DFT results

Mg diffusion along the coincidence interface of Rh(111) with Ti-terminated TiN(111) (matched at 16:13 surface cells, rotated by 13.9°, TiN strained by -0.4% and -0.4%) was studied in DFT (r2SCAN) (remark: this method missed its lab check; an idealized interface; metastable, as the host can rebuild around the defect), where its energy of the Mg_Rh–v_Rh pair above the most favourable Mg configuration there equals 1.39 eV.